With r²SCAN with semicore states, we obtain for an O atom (bonded to 2 In and 1 Zn at 1.95 to 2.21 Å) in amorphous InGaZnO4 with a low mass density of 5.53 g cm⁻³ (no defects, quench #7) (remark: such values missed their lab check; a learned potential made the glass) a NQCC C_Q for ¹⁷O of 4.42 MHz.